Simulation summary

Compound & Symmetry & System & Theory & Result & measured \\
\hline
monoclinic iron dichloride & C2/m & transition: Néel & r²SCAN+U+rVV10 fit to orders & Weiss constant from a fit to ordered spin states 14 K & FeCl2 (R-3m): Curie-Weiss temperature = 20 K (magnetic susceptibility) \\
TlBiGe3Te5 & R3m & - & r²SCAN+rVV10 & calculated energy band gap 0.1 eV & - \\
AlMoF6 & Fm-3m & - & PBE & ρ 3.36 g/cm³; formation energy ΔE$_{cp}$ relative to the most competing phases 33 meV per atom; cohesive energy per atom 4.94 eV per atom & - \\
orthorhombic BaAl$_{2}$Se$_{2}$S$_{2}$ & F222 & - & HSE06 & calculated direct gap E$_{g}$^dir 4.42 eV; ρ 3.55 g/cm³ & - \\